Computed values

Y/W co-substituted Hf<sub>0.5</sub>Zr<sub>0.5</sub>O<sub>2</sub> (monoclinic, P21/c) with cation fractions of 12.5% and 6.25%, respectively, σ = 0, single SQS configuration, Hf<sub>13</sub>Zr<sub>13</sub>Y<sub>4</sub>W<sub>2</sub>O<sub>64</sub>; HSE06 on r²SCAN+rVV10 geometries (remark: not checked against measurements); energy relative to the polar Pca21 phase: -52.3 meV per formula unit
amorphous Ga-Zn oxide (Ga:Zn = 5:1), O atom (bonded to 2 Ga and 1 Zn at 1.83 to 2.01 Å), defect-free, quenched sample 3; r2SCAN (remark: such values missed their lab check; a learned potential made the glass); quadrupole coupling C_Q of ¹⁷O: 4.51 MHz; field-gradient asymmetry η: 0.81
the aqueous cleavage of the Si-H bond of SiH3-H by OH⁻ with N(CH3)4⁺, 3 further explicit waters, etchant at 1 mol/L, its parts already together, associative path; ωB97M-V/C-PCM//B3LYP-D4 (remark: this method missed its lab check; no saddle was found, so a constrained structure stands in for it); Gibbs energy of the second transition state relative to the separated reactants (Si-H breaks, 25 °C): 48.4 kJ/mol
surface reaction WOCl<sub>4</sub>_ad → WOCl<sub>3</sub>_ad + Cl_ad on Si-terminated WSi<sub>2</sub>(112) (tetragonal phase) in the presence of 18.5 coadsorbed W per nm², periodic surface cell of 1.24 square nanometres; harmonic transition-state theory on r²SCAN+rVV10//rev-vdW-DF2 (remark: the same calculation in rev-vdW-DF2 missed its lab check on clean surfaces' barriers; the layer is metastable; may be too fast, as any rise to the separated fragments isn't counted; further bonds break past the saddle); log10 of the reaction probability per collision from the gas (300 °C): 0.0
bare GaAs(001)-c(4×4)α, reaction In(CH3)3(g) → In(CH3)2* + CH3* (dissociative adsorption; In(CH3)2 goes to the As atom and CH3 to the Ga atom) at the two atoms of one dimer (bare Ga and bare As), central dimer of the block, 1.28 nm² surface cell; r²SCAN+rVV10 (remark: not checked against measurements); adsorption energy before reaction (negative if bound): -0.59 eV
first TS of OH⁻ cleaving the Si–Ge bond of SiH(OH)<sub>2</sub>–GeH<sub>3</sub>, a SiGe cluster, with N(CH<sub>3</sub>)<sub>4</sub>⁺ present, in aqueous solution, 3 further explicit waters, etchant at 1 mol/L, its parts already together, associative path; at this point: Si-O forms and 2 H transfers; ωB97M-V/SMD//B3LYP-D4; Si-Ge Wiberg bond order (bond to the leaving group): 0.90; intrinsic atomic orbital charge on the central Si: 1.27 e; intrinsic atomic orbital charge on the leaving Ge: 0.13 e; Si-O Wiberg bond order (forming bond): 0.13
(111) face of bare aluminum, ordered monolayer of the phosphonic acid C6H6F9O3P (R-PO(OH)2 → RPO3H* + ½ H2, R = 1H,1H,2H,2H-perfluorohexyl), coverage 2.9 molecules nm⁻², 1 per surface cell; BEEF-vdW on rev-vdW-DF2 geometries (remark: this kind of calculation missed its lab check; such changes were mostly too negative; a thicker slab binds a little more weakly); change in work function on coating: -0.32 eV
the reaction Si2H6* → 2 SiH3* on Mo(110) precovered with 3.6 Br per nm², 1.12 nm² cell; r²SCAN+rVV10//rev-vdW-DF2 (remark: the same calculation in rev-vdW-DF2 missed its lab check on clean surfaces' barriers; an adsorbed state may be short-lived; the barrier may be far too high, as the path may not begin at the reactant's lowest pose; only an estimate, as no saddle converged); reverse activation barrier from the separately adsorbed products: 0.86 eV
amorphous In-Zn oxide (In:Zn = 1:3), H atom (of a hydroxyl; nearest O at 0.969 and 2.34 Å; its O has Zn at 2.12 Å (which has 4 O), In at 2.21 Å (6 O), In at 2.27 Å (4 O)) at an O vacancy holding two H (charge +2; as one H on metal and a hydroxyl; the missing O was bonded to 1 In and 3 Zn; nearest metals In at 1.9 Å, Zn at 2.2 Å, Zn at 2.2 Å, Zn at 2.3 Å and In at 3.3 Å); r2SCAN (remark: such values missed their lab check, which had only other elements; a learned potential made the glass); quadrupole coupling C_Q of ²H: 0.291 MHz; field-gradient asymmetry η: 0.03
Ni(CH<sub>2</sub>CHCH<sub>2</sub>)<sub>2</sub> adsorbate on the NiSi(111) slab with mixed Ni–Si termination and a pre-existing I adlayer of 5.2 atoms/nm², periodic surface cell of 1.16 square nanometres; RPBE//rev-vdW-DF2 (remark: the same calculation in rev-vdW-DF2 missed its lab check on clean surfaces; the layer rearranges into a higher form than its reference, and a lower one may exist); adsorption energy (negative if bound): 1.81 eV; change in adsorption energy from the clean surface (positive if weaker): 3.59 eV
CoSi<sub>2</sub> (cobalt disilicide) (space group #225), H<sub>i</sub> diffusion; RPBE on rescaled r²SCAN geometries (remark: not checked against measurements); migration barrier for diffusion in three dimensions (without zero-point energy): 0.18 eV; migration barrier for diffusion in three dimensions (with zero-point energy from r2SCAN): 0.15 eV
glassy Ga<sub>2</sub>O<sub>3</sub>, O atom (neighbours Ga at 1.85 Å (which has 4 O), Ga at 1.88 Å (5 O), Ga at 2.01 Å (5 O)), pristine structure from quench run 8, 1 eV line broadening, absolute energy scale set by the measured peak of ZnO; LAK with a full core hole on r²SCAN geometries (remark: such values missed their lab check; a learned potential made the glass); onset of the O K-edge absorption (where the cross-section reaches 0.25 Mb): 533.11 eV; centroid of the O K-edge absorption (over 528 to 548 eV): 538.51 eV; peak energy of the O K-edge absorption (1st of 4 peaks): 534.9 eV; peak energy of the O K-edge absorption (2nd of 4 peaks): 538.1 eV; peak energy of the O K-edge absorption (3rd of 4 peaks): 539.8 eV; peak energy of the O K-edge absorption (4th of 4 peaks): 545.2 eV
a-InGaZnO (In:Ga:Zn = 4:1:1), O atom (bonded to 3 In and 1 Zn; 2.51 Å from the defect) at an O vacancy with one H 2.9 Å away (charge -1; as H on metal; the missing O was bonded to 3 In and 1 Zn; the metals nearest to the vacant site are In at 1.9 Å, In at 2.1 Å, Zn at 2.2 Å, In at 2.2 Å and In at 3.6 Å); HSE06 on r²SCAN geometries (remark: such values missed their lab check; a learned potential made the glass; it may ionize in a larger cell; metals trap two of the electrons, and in HSE06 such forms are almost never as stable as charge +1); quadrupole coupling C_Q of ¹⁷O: 4.94 MHz
gaseous SiF2(OEt), name: ethoxodifluorosilicon; G0W0@ωB97X-D3(BJ)//ωB97X-D3(BJ) (remark: not checked against measurements); binding energy of occupied level 7 (counted from the highest, with levels of like energy grouped): 15.0 eV; binding energy of occupied level 8 (counted from the highest, with levels of like energy grouped): 15.6 eV; binding energy of occupied level 9 (counted from the highest, with levels of like energy grouped): 15.9 eV; binding energy of occupied level 10 (counted from the highest, with levels of like energy grouped): 16.2 eV; binding energy of occupied level 11 (counted from the highest, with levels of like energy grouped): 16.6 eV; binding energy of occupied level 12 (counted from the highest, with levels of like energy grouped): 17.1 eV
Al<sub>2</sub>O<sub>3</sub> film on the In-terminated InP(001) substrate, O atom (bonded to 2 Al at 1.76 Å and 1 In at 2.15 Å; 4.3 Å from the defect's centre; 1.3 Å into the amorphous Al2O3 from the interface) at an In dangling bond (backed by two P and one O) (charge 0; spin moment 1 μB; 0.4 Å into the InP from the interface) in a stack; PBEsol ΔSCF on HSE06 geometries (remark: atoms' shifts narrowly missed their lab check; one small model of the interface); initial-state part of the O 1s shift (relative to the mean line inside the amorphous Al2O3 without the defect): 0.31 eV; final-state (screening) part of the O 1s shift (relative to the mean line inside the amorphous Al2O3 without the defect): -0.59 eV
one W atom adsorbed on two Rh monolayers grown pseudomorphically on Ru(0001); PBEsol (remark: the added element's arrangement is assumed); distance to the nearest Rh atom (at its lowest site): 2.28 Å; height above the clean surface's outermost atom (at its lowest site): 1.60 Å; Bader charge (at its lowest site): 0.76 e; magnitude of its Hirshfeld spin moment (at its lowest site): 0.00 μB; energy in the hcp hollow less that in the fcc hollow: -0.234 eV
substitutional Sn on the Ta site in amorphous Ir<sub>45</sub>Ta<sub>55</sub>, site-averaged; PBEsol on r²SCAN geometries (remark: not checked against measurements; a learned potential made the glass; only 2 sites gave a value); substitution energy (against bulk Sn and bulk Ta): 0.84 eV
β-Si<sub>3</sub>N<sub>4</sub>(0001) with OH and NH coverages of 6.0 and 6.0 nm⁻², band of the Si-O stretch of OH bonded to Si (one mode per cell) at the reacting site after the step O-H* + SiMe3(NMe2) → O-SiMe3* + HNMe2, slab model with a cell area of 1.5 nm²; PBEsol (remark: the product may have lower forms); mean length of the stretching bonds: 1.640 Å
W (tungsten) (space group #223), Fe<sub>i</sub> diffusion; r2SCAN; Bader charge of Fe (in the lowest state): -0.74 e; magnetic moment of Fe (in the lowest state): 0.77 μB; relaxation volume (in the lowest state): 15.0 Å³; shortest Fe-W distance (in the lowest state): 2.20 Å
gas-phase reaction WOCl4(AsH3) → WOCl4 + AsH3; a collision-limit estimate on PBE0-D3(BJ) (remark: not checked against measurements; at the collision or kT/h limit); log10 of an upper bound on the high-pressure rate constant in s⁻¹ (200 °C): 13.0
θ-aluminium oxide, vacancy-nitrogen pair (Vac<sub>Al</sub>–N<sub>O</sub>), charge -1, spin 1/2, on the Al site with 4 O at a mean 1.77 Å and the O site with 3 Al at a mean 1.79 Å, about C1 symmetry, nucleus: N with 1 O at 1.35 Å and 2 Al at 1.89 to 2.02 Å, part of the defect and with the most spin; HSE06 (remark: this charge is never the stable one); net p spin on the atom (in its PAW sphere): 0.387 electrons
amorphous phase of InGaZnO<sub>4</sub> (3 K/ps quench), O atom (bonded to 3 In and 1 Ga; 2.75 Å from the defect) at an O vacancy (charge +2; the missing O was bonded to 2 In and 1 Ga; nearest metals Ga at 2.3 Å, In at 2.5 Å, Zn at 2.6 Å, In at 2.9 Å and Zn at 3.2 Å); r2SCAN (remark: not checked against measurements; a learned potential made the glass; includes a lasting rearrangement of the glass; without the cell's charged background, about 0.2 eV higher per unit of positive charge; with the core hole its sign may differ); initial-state O 1s binding-energy shift (relative to its element's mean in the defect-free film): 0.73 eV; initial-state O 1s binding-energy shift (relative to the same atom without the defect): 0.24 eV
initially clean MgO(100) in which O is replaced by 2 F, 5.7 per square nanometre, recoil ejection of Mg from the surface, out-of-plane outward kick to Mg, surface bonds 3 Mg-O and 2 Mg-F, 2.27 Å below the highest atom, 1.41 nm² cell, T 0 K; PBEsol on r²SCAN geometries (remark: not checked against measurements); frozen-atom removal energy (to take neutral Mg far away with every atom frozen): 10.99 eV
clausthalite (lead(II) selenide), molybdenum at the lead position (Mo<sub>Pb</sub>), chemical potentials referenced to the elemental phases; rev-vdW-DF2 with HSE06 band edges (remark: not checked against measurements); formation energy with Fermi level in mid gap: 1.91 eV; most stable charge with Fermi level in mid gap: 1 e